Simulation summary

compound & space group & system & functional & result \\
\hline
Fe3Pt3Pd2Ni4 & Pmm2 & +2.25% shear strain between [010] and [100] & PET-OMat-S (machine-learned potential) & strain energy per atom 2.340 meV atom⁻¹; tangential stress 2.536 GPa \\
ordered Sn0.75Si0.25O2 & Pmmm, no. 47 & - & DFT-PBE & cell volume per atom 11.5 Å³/atom \\
IrWO5 & Amm2 & - & PET-OMat-S (machine-learned potential) & bulk elastic modulus 192 GPa \\
Ir2PtNiSi4 & Pm, no. 6 & - & BLYP & computed electronic band gap 0.00 eV \\
ZnFeO2 & Pmmm, no. 47 & same cell size and shape as CdFeO2 & DFT-PBE & DOS within ~0.4 eV of EF 0.665 states/eV per atom; largest local spin magnetic moment μ_spin 3.560 μ_B \\
Mo3WTe8 & Imm2 & +2% biaxial strain in the (010) plane & r²SCAN+rVV10 & average electron effective mass 0.71 m0 \\
Sr2SnTiO6 & Pmm2, no. 25 & - & DFT-PBEsol & computed lowest direct band-gap energy E_dir 2.779 eV \\
Ga5AlPAs5 & Pm, no. 6 & - & GFN1-xTB (tight binding) & Hill-averaged shear modulus GH 28.87 GPa; isotropic Young's modulus in the Voigt–Reuss–Hill (VRH) scheme 74.08 GPa; νH 0.283; Vickers hardness HV from an empirical formula 4.359 GPa; aggregate compressional wave velocity VP 4.545 km s⁻¹; polycrystalline transverse sound velocity 2.500 km s⁻¹ \\